| Formula | System | Functional | Remark | E_vert(-1 → -2) − EV in 4H-SiC [eV] | Lattice relaxation energy following the vertical -1 → -2 transition [eV] | E_vert(-2 → -1) − EV in 4H-SiC [eV] | Lattice relaxation energy following the vertical -2 → -1 transition [eV] | ΔQ = (Σ mi ΔR_i²)^½ between charge states -1 and -2 [amu^½ Å] |
|---|---|---|---|---|---|---|---|---|
| interstitial C near the interface of SiO2 on the polar faces of 4H-SiC | 0.9 Å into the amorphous SiO2 from interface 1, the Si face, (0001), of 4H-SiC against SiO2, bonded to 1 C + 1 O + 1 Si at charge +2, bonded to 1 C + 2 Si at charge -2 | HSE06 hybrid DFT | one site in one model; the defect moves or rebonds away from this site; this method missed its lab check | 3.59 | 0.48 | 2.27 | 0.84 | 2.0 |